{"compound": "monoclinic ZrTeS4", "space_group": "P2/m", "method": "r²SCAN+rVV10", "bulk modulus under hydrostatic loading [GPa]": 26.3}
{"compound": "hexagonal Y3Sc3IrTe2", "space_group": "P-62m", "method": "r2SCAN", "bulk modulus under hydrostatic loading [GPa]": 70.3}
{"compound": "orthorhombic Ti3Nb3Sn2", "space_group": "Pmm2", "method": "r2SCAN", "bulk modulus under hydrostatic loading [GPa]": 136}
{"compound": "rhombohedral CaSbO3", "space_group": "R3", "method": "r2SCAN", "bulk modulus under hydrostatic loading [GPa]": 103}